r²SCAN predicts that Hf2ZrIn3 (Cmmm) has an interband ε2 averaged over 800–2500 nm of 18.